DFT results

When O atoms randomly occupying interstitial sites in W (space group Im-3m) (3.0 per 100 lattice sites) is calculated with GGA-PBEsol, the typical O–O nearest-neighbor distance is 4.30 Å, the typical separation of O from its nearest W neighbour is 1.95 Å and the typical W–W nearest-neighbor distance is 2.69 Å.